First-principles data

compound; system; theory; remark; log10 of the forward rate constant in s⁻¹ (200 °C); log10 of the forward rate constant in s⁻¹ (300 °C); log10 of the forward rate constant in s⁻¹ (400 °C)
reaction Ru(dmbd)(CO)3* → Ru(CO)3* + dmbd* on Ru(0001) precovered with 1.3 dmbd per nm²; 1.59 nm² cell, dmbd: 2,3-dimethylbutadiene; harmonic transition-state theory on r2SCAN+rVV10//rev-vdW-DF2; "the same calculation in rev-vdW-DF2 missed its lab check on clean surfaces' barriers; a ligand is bound by another atom than usual; a lower path may have been missed; only an estimate, as no saddle converged; may be too fast, as any rise to the separated fragments isn't counted"; -0.7; 2.0; 4.0